DFT results

HSE06 (partly with r2SCAN force constants) + T-matrix and Boltzmann transport run on monoclinic HfO₂ [P2₁/c], Se substitutional on O (SeO), 3-fold coordinated O site, q = 0, Se off-center after relaxation, defect density 1e20 cm⁻³, orientational average (remark: the same calculation in r2SCAN missed its lab check; the host's anharmonic force constants fit less well than usual) finished: lattice thermal conductivity at 200 K = 15.0 W/(m K), lattice thermal conductivity at 400 K = 8.04 W/(m K), lattice thermal conductivity at 600 K = 5.70 W/(m K)